DFT results

1. the gas-phase reaction Si(hmds)(OMe)3 → Si(OMe)3 + hmds, hmds: bis(trimethylsilyl)amido: r2SCAN-D4//PBE0-D3(BJ) (remark: not checked against measurements) bond strength as the dissociation enthalpy at T = 298 K 468.5 kJ mol⁻¹
2. tetragonal BaTiO3 [P4mm], Zn_i defect, using elemental reference phases for the atomic chemical potentials: HSE06 (remark: the perfect host is probably unstable at 0 K; a lower state may be missing; not checked against measurements) energy of defect formation with the Fermi level at the gap centre 1.47 eV, energetically most favorable charge state, Fermi level halfway between VBM and CBM 2 e, formation energy (charge +2, Fermi level at VBM) -1.90 eV
3. dried non-crystalline SiO2 featuring exposed, strained Si sites and free OH groups at an areal density of 1.4 nm⁻², reaction GeH4 → GeH3* + H* (opening one of the surface's Si-O bonds), 10 Pa gas pressure, 1.45 nm² cell: transition-state theory on r2SCAN+rVV10 (remark: this method missed its lab check on sticking probabilities; one patch of a glass that a learned potential made; the slab has a lower form) Arrhenius parameter E_a for the rate constant from the adsorbed state at 250 °C 0.58 eV, base-10 logarithm of the Arrhenius A factor for reaction from the adsorbed precursor state in s⁻¹ at 250 °C 11.0, log10 of the first-order rate constant for reaction of the adsorbed species, in s⁻¹, at 250 °C 5.4, log10 k_r (reverse reaction, k_r in s⁻¹) at 250 °C 0.6, lg(r_f / s⁻¹) per site, reverse reaction excluded, T = 250 °C -2.4
4. saddle point of the gas-phase MoCl5 + Si(OH)(OSiH3)3 → Mo(OH)Cl4 + SiCl(OSiH3)3 reaction, doublet path; second reactant: a molecular model of a lone silanol; surface modeled: silica: ωB97X-D3(BJ) absolute value of the imaginary frequency 72 cm⁻¹, net Hirshfeld charge on the first reactant moiety 0.09 e, spin density summed over the first reactant's atoms 0.99